crystal & space group & theory & E$_{f}$ [eV/atom] \\
\hline
Zn$_{4}$Pb$_{3}$SiAs$_{8}$ & C2 & DFT (r2SCAN) & -0.1 \\
AgAu$_{4}$Sn & F-43m & rMS-RPBEl & 0.0 \\